Relaxed structures from a DFT study of Co on Al's site in Al2SbAs (P-4m2)

They can include metastable forms and reference structures, such as a clean host or a free molecule. Learned potentials proposed many of the starting structures, and made any amorphous part.

A periodic cell (Al23As12CoSb12, charge -4, net moment 2 μB), relaxed in DD-RSH-CAM with forces of up to 0.13 eV/Å left:
48
Lattice="-4.1789 -8.3578 -5.9181 4.1789 -8.3578 5.9181 -8.3578 4.1789 5.9181" pbc="T T T"
As -2.121 -10.419 -2.976
As -6.32 -6.261 -2.969
Al -2.022 -12.499 -1.602
Al -6.308 -8.308 -1.62
Al -2.049 -8.314 -1.618
Al -6.321 -4.217 -1.616
Al -2.051 -4.223 -1.62
Sb -0.006 -16.593 0.025
Sb -0.006 -12.659 0.016
Sb -4.154 -12.543 -0.017
Sb -8.363 -8.368 0.031
Sb -4.178 -8.355 -0.031
Sb 0.014 -8.372 0.025
Sb -8.387 -4.156 0.015
Sb -4.179 -4.178 -0.04
Sb 0.008 -4.168 0.026
Al 0.002 -10.529 1.521
Al -0.002 -2.011 1.524
Al -4.185 -10.445 1.587
Al -8.377 -6.252 1.608
Al -4.179 -6.261 1.569
Al 0.019 -6.269 1.61
Al -8.349 -2.087 1.638
Al -4.157 -2.091 1.573
Co 0.001 -14.622 1.762
As -2.08 -10.463 2.937
As 2.065 -10.478 2.938
As -6.255 -6.265 2.936
As -6.258 -10.451 2.975
As -2.093 -6.274 2.952
As 2.089 -6.279 2.989
As -10.404 -2.089 2.953
As -6.225 -2.088 2.956
As -2.078 -2.074 2.951
Al -6.331 -12.56 4.334
Al -2.095 -8.378 4.305
Al 2.158 -8.406 4.325
Al -6.333 -8.338 4.321
Al -6.267 -4.181 4.302
Al -2.082 -4.168 4.304
Al -6.264 0.003 4.314
Sb -4.198 -8.373 5.906
Sb 0.018 -8.351 5.894
Sb -4.176 -4.173 5.922
Al -4.199 -6.282 7.511
Al -0.012 -6.271 7.532
Al -4.182 -2.092 7.553
As -2.107 -6.274 8.866

A periodic cell (Al23As12CoSb12, charge -4, net moment 2 μB), relaxed in DD-RSH-CAM:
48
Lattice="-4.1789 -8.3578 -5.9181 4.1789 -8.3578 5.9181 -8.3578 4.1789 5.9181" pbc="T T T"
As -2.1 -10.416 -2.959
As -6.316 -6.26 -2.939
Al -2.074 -12.51 -1.625
Al -6.303 -8.331 -1.612
Al -2.06 -8.332 -1.599
Al -6.31 -4.192 -1.612
Al -2.059 -4.201 -1.599
Sb -8.367 -8.364 0.028
Sb -4.181 -8.357 -0.019
Sb 0.017 -8.358 0.029
Sb -8.382 -4.167 0.019
Sb -4.183 -4.178 -0.023
Sb 0.015 -4.181 0.033
Co 0.002 -14.623 1.645
Al 0.009 -10.482 1.568
Al -4.179 -10.444 1.587
Al -8.37 -6.26 1.61
Al -4.177 -6.266 1.578
Al 0.018 -6.272 1.619
Al -8.357 -2.085 1.627
Al -4.167 -2.092 1.583
Al 0.003 -2.056 1.574
As -2.08 -10.458 2.944
As -6.254 -6.265 2.945
As -6.256 -10.447 2.965
As -2.09 -6.276 2.951
As 2.098 -6.278 2.983
As -10.402 -2.086 2.991
As -6.243 -2.093 2.962
As -2.084 -2.078 2.959
Al -6.297 -12.549 4.309
Al -2.103 -8.372 4.29
Al 2.106 -8.395 4.297
Al -6.295 -8.345 4.304
Al -6.27 -4.183 4.306
Al -2.098 -4.175 4.29
Al -6.269 0 4.311
Sb -8.367 -8.379 5.898
Sb -4.189 -8.367 5.915
Sb 0 -8.36 5.899
Sb 4.168 -8.337 5.905
Sb -4.177 -4.174 5.924
Sb 0.003 -4.176 5.902
Al -4.184 -6.275 7.511
Al -0.002 -6.269 7.513
Al -4.181 -2.094 7.54
As -6.267 -6.301 8.868
As -2.088 -6.274 8.869
